Simulation summary

1. wurtzite GaN (P63mc), As on Ga's site, charge +1, spin 1/2, about C3v symmetry, nucleus: Ga with 4 N at 1.93 to 1.99 Å, 5.17 Å from the atom with the most spin, mean of 3 alike: PBEsol on HSE06 geometries (remark: this charge is never the stable one) quadrupole coupling eQVzz/h of ⁶⁹Ga 18.8 MHz, net spin on the atom (in its Voronoi cell) 0.010 electrons
2. beta-gallium oxide, Va_Ga–N_O, charge -1, spin 1/2, on the Ga site with 4 O at a mean 1.84 Å and the O site with 3 Ga at a mean 1.87 Å, about C1 symmetry, nucleus: Ga with 5 O at 1.89 to 2.05 Å, 3.69 Å from the atom with the most spin: DD-PBE0 on HSE06 geometries (remark: this charge is never the stable one) quadrupole coupling eQVzz/h of ⁶⁹Ga 23.0 MHz, net spin on the atom (in its Voronoi cell) 0.006 electrons
3. InGaZnO4 (P2/m), Al on Ga's site next to a vacancy of Zn, Ga and Zn ordered in rows, charge -1, spin 1/2, about C1 symmetry, nucleus: Ga with 4 O at 1.83 to 1.89 Å, 2.39 Å from the atom with the most spin: PBEsol on HSE06 geometries (remark: this charge is never the stable one) quadrupole coupling eQVzz/h of ⁶⁹Ga -17.7 MHz, net spin on the atom (in its Voronoi cell) -0.004 electrons